Calculated properties

formula	case	method	remark	average QTAIM atomic charge of Ba [e]	average QTAIM atomic charge of Hf [e]	average QTAIM atomic charge of Zr [e]	average QTAIM atomic charge of O [e]
charge-compensated Ba-doped tetragonal Hf$_{0.5}$Zr$_{0.5}$O$_2$ (P42/nmc) with Ba on 6.25% of cation sites and vacancies on 3.12% of O sites	on a (111) polar-phase template at 0% epitaxial strain, in its own energetically favored orientation, one Hf$_{15}$Zr$_{15}$Ba$_2$O$_{62}$ quasirandom configuration	r2SCAN+rVV10	the tetragonal cell is distorted, and is tetragonal only on average	1.55	2.72	2.69	-1.36